Calculated properties

Ga vacancy with added 3 H near the interface of SiO2 on the polar faces of GaN, 3.3 Å inside GaN from interface 1, SiO₂/GaN on the (0001) Ga face
functional: DFT-HSE06
remark: one site in one model; not checked against measurements
binding energy (positive if bound) relative to 3 separate atoms of interstitial H 4.8 Å into the GaN (Fermi level at mid-gap of GaN): 9.50 eV
binding energy (positive if bound) relative to 3 separate atoms of interstitial H 4.8 Å into the GaN (Fermi level at the CBM of GaN): 7.87 eV